We ran RPBE-D3//r2SCAN+rVV10 on AsH2(tBu) adsorbed on α-cristobalite SiO2(101) with 4.9 single silanols per nm² (coverage 0.61 per nm², intact) (remark: the same calculation in r2SCAN+rVV10 missed its lab check) and found that its adsorbate binding energy E_b (more negative = stronger binding) is -0.47 eV.